DFT results

Task: estimate the r2SCAN+rVV10 result for alpha-PbSnF₄ (space group P4/nmm, No. 129).
Answer: ρ_calc 7.12 g/cc, energy above the convex hull of competing phases -12 meV/atom and cohesive energy Ec 4.21 eV atom⁻¹
Experimentally, PbSnF4 (P4/nmm) has a density of 6.57 g/cm³ (tetragonal, X-ray density).

Task: estimate the r2SCAN result for Na2Sn2O5 (space group Cmcm).
Answer: ρ_calc 5.42 g/cc, energy above the convex hull of competing phases 36 meV/atom and cohesive energy Ec 4.41 eV atom⁻¹

Q: What does r2SCAN+rVV10 give for Li₂ThN₂ (space group P3̄, No. 147)?
A: The ρ_calc is 7.03 g/cc, the energy above the convex hull of competing phases is -114 meV/atom and the cohesive energy Ec is 5.08 eV atom⁻¹.
In the lab, it shows a density of 6.95 g/cm³ (X-ray density).

Task: estimate the r2SCAN result for cubic perovskite CsCdBr3 (space group Pm-3m).
Answer: ρ_calc 4.73 g/cc, energy above the convex hull of competing phases 21 meV/atom and cohesive energy Ec 2.63 eV atom⁻¹
In experiments on CsCdBr3 (hexagonal, P63/mmc), the density is 4.77 g/cm³.

Task: estimate the r2SCAN result for Mo₂MnRh₃ (space group P4/mmm, No. 123).
Answer: ρ_calc 10.75 g/cc, energy above the convex hull of competing phases 7 meV/atom, cohesive energy Ec 5.40 eV atom⁻¹ and density of states at the Fermi level 0.62 per eV per atom

Task: estimate the r2SCAN result for BaPbBr₂F₂ (space group P4mm, No. 99).
Answer: ρ_calc 6.29 g/cc, energy above the convex hull of competing phases 15 meV/atom and cohesive energy Ec 4.18 eV atom⁻¹

Task: estimate the r2SCAN+rVV10 result for ordered BaSnSe₁.₅S₀.₅ (space group Pm, No. 6).
Answer: ρ_calc 5.37 g/cc, energy above the convex hull of competing phases 27 meV/atom and cohesive energy Ec 4.28 eV atom⁻¹

Q: What does r2SCAN give for FrRb₂SnF₇ (space group P4/mbm, No. 127)?
A: The ρ_calc is 4.99 g/cc and the energy above the convex hull of competing phases is 6 meV/atom.

Q: What does r2SCAN give for RbLiMoO₄ (space group Pc, No. 7)?
A: The ρ_calc is 3.18 g/cc, the energy above the convex hull of competing phases is 5 meV/atom and the cohesive energy Ec is 5.07 eV atom⁻¹.

Q: What does r2SCAN+rVV10 give for AgGe2SbTe4 (space group Cmmm)?
A: The ρ_calc is 6.80 g/cc, the energy above the convex hull of competing phases is 35 meV/atom, the cohesive energy Ec is 3.07 eV atom⁻¹ and the density of states at the Fermi level is 0.05 per eV per atom.

Task: estimate the r2SCAN result for Mg₂RuGe (space group F4̄3m, No. 216).
Answer: ρ_calc 5.96 g/cc, energy above the convex hull of competing phases 292 meV/atom, cohesive energy Ec 3.41 eV atom⁻¹ and density of states at the Fermi level 0.64 per eV per atom

Task: estimate the r2SCAN+rVV10 result for Sn (space group Fm-3m).
Answer: ρ_calc 7.35 g/cc, cohesive energy Ec 3.28 eV atom⁻¹ and density of states at the Fermi level 0.501 per eV per atom
Measurements on Sn (I41/amd) find a cohesive energy of 3.12 eV per atom (heats of formation). Measurements on Sn (β (white, tetragonal), I41/amd) find a density of 7.298 g/cm³.

Task: estimate the r2SCAN+rVV10 result for Nb₂O₅ (space group C2, No. 5).
Answer: ρ_calc 5.73 g/cc, energy above the convex hull of competing phases 344 meV/atom and cohesive energy Ec 6.56 eV atom⁻¹
As measured, Nb2O5 (phase not stated) has a density of 4.47 g/cm³ (theoretical (fully dense)) and a cohesive energy of 6.79 eV per atom.

Q: What does r2SCAN+rVV10 give for La3AcTe2 (space group I4mm)?
A: The ρ_calc is 7.55 g/cc, the energy above the convex hull of competing phases is 41 meV/atom, the cohesive energy Ec is 4.78 eV atom⁻¹ and the density of states at the Fermi level is 0.90 per eV per atom.

Task: estimate the r2SCAN result for SrO₂ (space group I4/mmm, No. 139).
Answer: ρ_calc 4.76 g/cc and energy above the convex hull of competing phases 10 meV/atom
Measurements on it find a density of 4.78 g/cm³.

Task: estimate the r2SCAN+rVV10 result for CsIn₃ (space group P6₃/mmc, No. 194).
Answer: ρ_calc 5.02 g/cc, cohesive energy Ec 2.32 eV atom⁻¹ and density of states at the Fermi level 0.567 per eV per atom

Task: estimate the r2SCAN result for LuYCo₄ (space group F4̄3m, No. 216).
Answer: ρ_calc 9.23 g/cc, energy above the convex hull of competing phases 30 meV/atom, cohesive energy Ec 4.70 eV atom⁻¹ and density of states at the Fermi level 1.05 per eV per atom

Task: estimate the r2SCAN result for Ca₂(O₂)F₂ (space group P3̄m1, No. 164).
Answer: ρ_calc 3.05 g/cc, energy above the convex hull of competing phases 92 meV/atom and cohesive energy Ec 5.05 eV atom⁻¹

Task: estimate the r2SCAN result for Mg4BeSi10O25 (space group Cc).
Answer: ρ_calc 2.44 g/cc, energy above the convex hull of competing phases 40 meV/atom and cohesive energy Ec 6.21 eV atom⁻¹

Task: estimate the r2SCAN+D4 result for Bi2S3 (space group R-3m).
Answer: ρ_calc 6.45 g/cc and energy above the convex hull of competing phases 32 meV/atom
In the lab, Bi2S3 (bismuthinite, Pnma) shows a density of 6.81 g/cm³ (calculated from cell, X-ray).

Task: estimate the r2SCAN+D4 result for MoTeSO₈ (space group P3m1, No. 156).
Answer: ρ_calc 4.50 g/cc and energy above the convex hull of competing phases 65 meV/atom

Q: What does r2SCAN give for Na₂PdPtH₆ (space group Fm3̄m, No. 225)?
A: The ρ_calc is 6.28 g/cc, the cohesive energy Ec is 2.96 eV atom⁻¹ and the density of states at the Fermi level is 0.117 per eV per atom.

Task: estimate the r2SCAN+rVV10 result for Sn₂P₂Se₆ (space group R3̄, No. 148).
Answer: ρ_calc 4.71 g/cc, energy above the convex hull of competing phases 48 meV/atom and cohesive energy Ec 3.28 eV atom⁻¹
Experimentally, Sn2P2Se6 (P21/c) has a density of 5.056 g/cm³ (single crystal, calculated from X-ray cell).

Q: What does r2SCAN give for LiTaF₆ (space group R3̄, No. 148)?
A: The ρ_calc is 4.71 g/cc, the energy above the convex hull of competing phases is -75 meV/atom and the cohesive energy Ec is 5.34 eV atom⁻¹.